- Sr₂SbNO₃ (Cmcm): GGA-PBEsol volume 14.6 Å³ per atom